At the r2SCAN+D4 level, BrO5ScZr2 in P21/c shows a density of 5.11 g/cm^3 and a decomposition energy (negative if stable) of 34 meV/atom.
According to r2SCAN, InS in P63/mmc has a density of 4.43 g/cm^3, a decomposition energy (negative if stable) of -41 meV/atom and a cohesive energy of the solid of 3.38 eV/atom. When InS (Pnnm) is measured, the density is 5.18 g/cm³.
At the r2SCAN level, BaS6SrTe2 in R3 shows a density of 3.67 g/cm^3, a decomposition energy (negative if stable) of 44 meV/atom and a cohesive energy of the solid of 3.60 eV/atom.
At the PBEsol, for the best-conducting or the mean polarisation level, S2SrY in R-3m (wavelength: 633, thickness: 10) shows a lowest plasmon energy for the most conductive or the average polarisation of 2.04 eV.
At the at 0 K, r2SCAN level, LaNbO4 in P21 shows a maximum r_ij^S of 14.98 pm/V, a constant-strain EO figure of merit n³r in the most favorable direction of 169.3 pm/V and a maximum ratio of clamped n³r to the dielectric constant in the field direction of 3.96 pm/V.
At the the Bethe-Salpeter equation (on r2SCAN's bands) level, SnGeF4 in P21 shows a S_1 exciton binding energy (BSE) of 0.943 eV, a first bright exciton energy above S_1 of 0.000 meV, an offset above S_1 of the lowest singlet exciton that is not optically dark of 0.000 meV, a total oscillator strength of the lowest bright exciton of 5.49 per nm³, a lowest bright exciton oscillator strength for optimally polarised light of 16.5 per nm³ and a singlet–triplet energy gap ΔE_ST of 1031.5 meV.
At the PBEsol level, Co2N2Sm in I4/mmm shows a formation enthalpy of -0.38 eV/atom.
At the HSE06 level, AsCs2I6Tl in R-3 shows a calculated bandgap of 1.14 eV.
At the r2SCAN, of the electrons alone level, Ba2Br4ClCs in I4/mcm shows a Δn of 0.044 and an index of refraction of 1.769.
At the r2SCAN level, MgPd2Sn2 in P-3m1 shows a decomposition energy (negative if stable) of 10 meV/atom and a total density of states (TDOS) at E_F of 0.18 per eV per atom.
At the PBEsol level, Ac2MgHfO6 in P21/c shows a volume per atom of 13.5 Å³ per atom.
At the r2SCAN level, NNaOTi in Pbcm shows a conduction-band density of states effective mass of 1.01 m0, a minimum directional electron effective mass of 0.12 m0, an energy of the next band above the CBM at the same k-point, relative to the CBM of 2.09 eV, a DOS effective mass m_d* for holes of 0.72 m0, a hole effective mass in the lightest direction of 0.12 m0 and an energy separation between the highest and second-highest valence bands at the VBM k-point of 1.06 eV.